Simulation summary

compound, symmetry, case, method, electron affinity [eV]
Al3B2As5, Imm2, "(100) surface, 3.7 Å film", PBEsol+D3, 3.87
RbGeF2Cl, P21/m, "(010) surface, 15.0 Å film", GGA-PBEsol, 2.56